[PBE] NiFe (space group P2/m): formation energy = -0.03 eV/atom
[PET-OMat-S (machine-learned potential)] Ti2TaMoSi4 (space group Pmm2): formation energy = -0.38 eV/atom
[PBEsol] Mn2CoNi2 (space group I4mm) (remark: doubtful): formation energy = 0.02 eV/atom
[PBE] Cu4SiCO6 (space group C2): formation energy = -1.04 eV/atom
[WC] Ba2SnPbO6 (space group P4/mmm): formation energy = -2.04 eV/atom
[PBE] ZrSi3Ge4 (space group Pm): formation energy = 0.03 eV/atom
[rev-vdW-DF2] NbW3Se8 (space group Pmm2): formation energy = -0.63 eV/atom
[PBE] MnFe2CoGe2 (space group P3m1) (remark: doubtful: it includes the strain energy of another functional's geometry): formation energy = -0.04 eV/atom
[PBEsol] Ta2NbN3 (space group P-6): formation energy = -1.37 eV/atom
[PBE+U] Eu3ReB7 (space group Cmcm): formation energy = -0.10 eV/atom
[PBE] Sc4CoP (space group P4/mcc): formation energy = -0.59 eV/atom
[LDA] Ni2AuSn (space group Pm-3m) (remark: doubtful: it includes the strain energy of another functional's geometry): formation energy = -0.01 eV/atom
[MACE-MPA-0 (machine-learned potential)] CaRuO2S (space group P4/mmm): formation energy = -1.33 eV/atom
[PBEsol] Pb2ZrHfO6 (space group P4mm): formation energy = -2.61 eV/atom
[PET-OMAD-S (machine-learned potential)] Ti10Ge5Si (space group Amm2): formation energy = -0.78 eV/atom
[RPBE] AgAu2Sn (space group F-43m): formation energy = -0.02 eV/atom
[SCAN] SnMoS4 (space group P3m1) (remark: doubtful: it includes the strain energy of another functional's geometry): formation energy = -0.46 eV/atom
[LDA] InAlGaAs3 (space group Cm): formation energy = -0.32 eV/atom
[PET-OMAD-S (machine-learned potential)] TiTaMo2 (space group Pmmm): formation energy = -0.08 eV/atom
[PBE] HfW5N6 (space group P-6m2) (remark: doubtful: it includes the strain energy of another functional's geometry): formation energy = -0.14 eV/atom
[PET-OMat-S (machine-learned potential)] Fe3CoPdNi (space group P4mm): formation energy = 0.02 eV/atom
[r²SCAN] CdHg2Se3 (space group Cm) (remark: doubtful: it includes the strain energy of another functional's geometry): formation energy = -0.40 eV/atom
[PBE] TeMoO6 (space group P4mm): formation energy = -1.27 eV/atom
[WC] FeCoB2 (space group P2_1/m): formation energy = -0.40 eV/atom
[PET-OMat-S (machine-learned potential)] FeCo3S8 (space group R-3): formation energy = -0.40 eV/atom
[r²SCAN] SiSn (space group R3m): formation energy = 0.20 eV/atom
[PBEsol] Hf3N2 (space group R3m): formation energy = -1.54 eV/atom
[PET-OMat-S (machine-learned potential)] ZnGeN2 (space group P-6m2) (remark: doubtful: it includes the strain energy of another functional's geometry): formation energy = 0.68 eV/atom
[PBEsol] Hf2SnSiO8 (space group I-4m2): formation energy = -2.78 eV/atom
[PBE] wurtzite CdS (space group P6_3mc): formation energy = -0.65 eV/atom; vs measured: formation enthalpy = -161.9 kJ/mol (hexagonal)
[PBE] C3Ge3Si4 (space group Imm2): formation energy = 0.64 eV/atom
[r²SCAN] GaAl2N3 (space group Cm), Cm atomic arrangement with 50% mixed pairs: formation energy = -1.30 eV/atom